## beta-OsP$_4$(001), 18.7-Å-thick slab
HSE06 results
calculated band gap: 1.18 eV
experimental value: bulk OsP4 (h, triclinic, P-1): band gap 0.6 eV (powder, 450 to 500 K, thermal gap, twice the resistivity activation energy, resistivity vs temperature)

## Ta$_2$VRu$_5$ (space group Pbam)
HSE06 results
density of states within about 0.4 eV of the Fermi level: 0.310 states/eV per atom

## HfSnSe$_4$ (space group P-3m1), Cl$_{Se}$ center (next to 3 Sn), sublattice concentration 1/16
rev-vdW-DF2 results
calculated gap between filled and empty levels: 0.000 eV

## HfPd$_8$Al$_2$(010) (space group Immm), 10.3-Å-thick slab
MS-B86bl results
remark: doubtful: it includes the strain energy of another functional's geometry
surface energy: 1.89 J/m2

## Sr$_2$Pt$_3$PdAl$_4$ (space group P-4m2)
TASK results
density of states within about 0.4 eV of the Fermi level: 0.410 states/eV per atom

## Cu3Sn (space group I4/mmm)
GAM results
density of states within about 0.4 eV of the Fermi level: 0.261 states/eV per atom

## In7GaAsSb7 (space group P1)
PBEsol0 results
calculated widest gap near the Fermi level: 0.506 eV
calculated gap between filled and empty levels: 0.506 eV

## ScNiSn (space group F-43m), (110) surface, 8.6 Å film
PBEsol results
work function: 3.77 eV

## BeZnS$_2$(010) (space group Cm), 3.6-Å-thick slab
r²SCAN+D4 results
electron affinity: 2.47 eV

## FeCo5Ni6 (space group Immm)
PET-OMat-S (machine-learned potential) results
shear modulus (Hill average): 91.10 GPa
Young's modulus (Hill average): 236.0 GPa
highest zone-centre vibration of the computed cell: 267.1 cm⁻¹
Poisson's ratio (Hill average): 0.295
longitudinal speed of sound in a polycrystal: 5.927 km/s
transverse speed of sound in a polycrystal: 3.195 km/s

## KHS (space group Pmc2$_1$)
HSE06 results
calculated band gap: 4.10 eV

## MoCo2 (space group P63/mmc), (10-10) surface, 8.0 Å film
r2SCAN results
net magnetic moment: 1.21 μB/atom